Calculated properties

At the r2SCAN+rVV10 level, the reaction Mo(CO)6 → MoC6O6(NH2)* (in which the surface's Si-N bond parts, with what it took from the surface in brackets) at a full inhibitor layer of CF3COOH (bound by CF3COOH + NH2* → C2O2F3* + NH3; 3.4 per nm²), less one molecule per cell, on a-Si₃N₄ with 4.3 NH₂/nm² and 4.3 NH/nm² (1.16 nm² cell) (remark: one patch of a glass that a learned potential made; the slab has a lower form) shows a reacting O-Si distance at the transition state of 2.16 Å, a reacting C-N distance at the transition state of 1.47 Å and a reacting Si-N distance at the transition state of 1.94 Å.